compound  symmetry  functional  result
Ba$_{2}$NiPdO$_{6}$  R3  PET-OMat-S (machine-learned potential)  minimum optical phonon frequency ω$_{min}$ at the Γ point (imaginary modes negative) 90.32 cm^-1
Al2GaInP4  P222  DFT-HSE06  theoretical electronic band gap 0.00 eV